Q: What does DFT (PBEsol) give for intermetallic Ru2PtGa4 (I4/mmm) (remark: without LO-TO splitting)?
A: The highest phonon wavenumber at q = 0 (without LO–TO splitting) is 271 cm^-1.